Calculated properties

Cu₂La in P6/mmm, no. 191 was studied in PBEsol + Boltzmann transport (remark: the same calculation in r2SCAN missed its lab check), where its a-axis phonon-limited resistivity at 373 K equals 19.2 μΩ·cm, its ρc(373 K), phonon-limited equals 33.1 μΩ·cm and its directionally averaged electron-phonon resistivity at 373 K equals 22.3 μΩ·cm. an B atom in an interstitial site at the Σ5 (310) symmetric tilt grain boundary with tilt axis [001] in L12 Al₃Sc (solute coverage of one atom per 1.06 nm²) was studied in GGA-PBEsol (remark: not checked against measurements), where its Rice-Wang change in work of separation per solute atom, solute at its most stable site on either fracture surface (negative if embrittling) equals 0.03 eV. Within transition-state theory on rev-vdW-DF2//r2SCAN+rVV10, the reaction O-H* + O-SiH2(NEt2)* → (O)2SiH2* + HNEt2 (later ligand exchange; following O-H* + SiH2(NEt2)2 → O-SiH2(NEt2)* + HNEt2; the grafted Si is bonded to one O of the surface) on α-Al₂O₃(0001), hydroxylated, 15.3 bridging OH groups/nm² (periodic surface cell, 1.37 nm²) (remark: r2SCAN+rVV10 missed its lab check on barriers; a higher saddle may lie on the way) is found to have a lg(k/s⁻¹) at 100 °C of 3.3, a lg(k/s⁻¹) at 200 °C of 5.1, a lg(k/s⁻¹) at 300 °C of 6.4 and a lg(k/s⁻¹) at 400 °C of 7.2. the gas-phase ion-pair dissociation e⁻ + IrI(CO) → Ir(CO)⁺ + I⁻ + e⁻ was studied in PBE0-D3(BJ)//ωB97X-D3(BJ) (remark: not checked against measurements; a ground state's spin is unsure), where its thermochemical threshold at 0 K equals 8.04 eV. Within r2SCAN+rVV10, Hf(NMe2)4 adsorbed on bare MgO(100) (coverage 0.71 per nm², intact) is found to have a slab deformation energy of 0.75 eV, a deformation energy of the adsorbate of 1.44 eV, an interaction energy (E_int) of the distorted fragments, adsorbate and surface of -4.05 eV and a nonlocal correlation contribution to the adsorption energy (dispersion) of -0.90 eV. Within HSE, a silver dopant on a gallium site (Ag_Ga) in InGaZnO₄ (indium gallium zinc oxide) in P2/m, no. 10 (cation-ordered cell, M = 0 μB at charge 0, M = 1 μB at charge -1) is found to have an ε(0/-1) − Ev of 1.54 eV and an Ec − ε(0/-1) of 1.48 eV. Within r2SCAN+rVV10, wurtzite Al0.75Sc0.25N with As on 8.33% of the anion sites (stress-free, one quasi-random Al36Sc12N44As4 cell) is found to have an open-circuit longitudinal sound velocity along the c axis of 8.97 km/s. The reaction Si(SiH3)4(g) → Si(SiH3)3* + SiH3* (dissociative adsorption) at two neighbouring rebonded atoms at a step's foot (bare Si and bare Si) on H-covered Si(001)-(2×1) with rebonded SB step edges, apart from the reacting sites (periodic surface cell, 4.73 nm²) was studied in rev-vdW-DF2//r2SCAN+rVV10 (remark: r2SCAN+rVV10 missed its lab check on barriers; a barrierless path may exist), where its ΔE‡ (from the adsorbed state) equals 0.38 eV, its relative energy of the transition state (zero = separated reactants) equals -0.36 eV, its reverse barrier equals 2.52 eV and its ΔE‡_overall, largest rise from any state to a subsequent one equals 0.38 eV.